Simulation summary

TaW4Si10 (I4/mmm) by r²SCAN -> ρλ product along the least favorable axis 62.6 ×10⁻¹⁶ Ω m²
Mg3HfZn4 (I4/mmm) by r²SCAN -> ρλ product along the least favorable axis 16.7 ×10⁻¹⁶ Ω m²